Calculated properties

Within RPBE on r2SCAN+rVV10 geometries, lone yttrium adatom on suspended monolayer graphene with a single C vacancy whose 3 bordering atoms are all nitrogen substitutionals (remark: not checked against measurements; the highest hop lies on one face, not in the crossing; leaving the opening costs more) is found to have a barrier to pass through the sheet from where it lands of 3.02 eV.